Computed values

Q: What does DFT (PBEsol) give for Pb₅STe₄ (R3m) (remark: without LO-TO splitting)?
A: The highest zone-center phonon is 202 cm⁻¹.

Task: estimate the PET-OMat-S (machine-learned potential) result for BaSrAg₂PAs (Imm2).
Answer: bulk modulus 49 GPa

Task: estimate the PET-OMat-S+D3(BJ) (machine-learned potential) result for InGa₅N₅As (P3m1).
Answer: volume 13.7 Å³ per atom

Task: estimate the hybrid DFT (HSE06) result for Zn₂SSe (R3m).
Answer: calculated band gap 2.63 eV

Q: What does hybrid DFT (HSE06) give for Ti₂CoPb (F4̄3m) (remark: doubtful)?
A: The calculated band gap is 0.26 eV.

Task: estimate the revTPSS result for LaYSb2B2N2 (P4mm).
Answer: density of states within about 0.2 eV of the Fermi level 0.303 states/eV per atom

Q: What does hybrid DFT (HSE06) give for CuAlO₂ (I4̄2d) (remark: doubtful)?
A: The calculated band gap is 1.56 eV.

Q: What does mBEEF give for Bi2OSe2 (Cmc21)?
A: The formation energy is -0.58 eV per atom.

Task: estimate the hybrid DFT (HSE06) result for Pt3IrSi2 (P-4m2).
Answer: bulk modulus 250 GPa

Q: What does DFT (PBEsol) give for SnSi₆C (P4̄2m)?
A: The volume is 18.5 Å³ per atom.

Q: What does DFT (PBEsol) give for Zr4CN (Cmmm)?
A: The density of states within about 0.4 eV of the Fermi level is 0.611 states/eV per atom.

Q: What does hybrid DFT (HSE06) give for SiO₂ (C2) (-2.4% biaxial strain in the (010) plane, other dimensions held)?
A: The calculated band gap is 7.59 eV.
Experiment gives unstrained SiO2 (phase not stated) a band gap of 8.6 eV (bulk).